Computed values

- Co3Ru7Mo2 (Pm, no. 6), applied [100]–[010] shear of +4.5%: HSE06 net spin moment 0.4 μB/atom